Simulation summary

- β-Ga2O3 [C2/m], In on Ga's site next to S on O's site, charge +1, spin 1/2, on the O site with 3 Ga at a mean 1.91 Å and the Ga site with 6 O at a mean 2.00 Å, about C1 symmetry, nucleus: Ga with 4 O at 1.81 to 1.89 Å, 2.88 Å from the atom with the most spin: DD-PBE0 on HSE06 geometries (remark: this charge is never the stable one) quadrupole coupling eQVzz/h of ⁶⁹Ga 19.2 MHz, net spin on the atom (in its Voronoi cell) -0.005 electrons
- Ga1 N1, manganese–silicon complex (Mn_Ga–Si_Ga), charge 0, spin 5/2, about Cs symmetry, nucleus: Ga with 4 N at 1.90 to 1.96 Å, 3.19 Å from the atom with the most spin, mean of 2 alike: PBEsol on HSE06 geometries quadrupole coupling eQVzz/h of ⁶⁹Ga -10.2 MHz, net spin on the atom (in its Voronoi cell) 0.015 electrons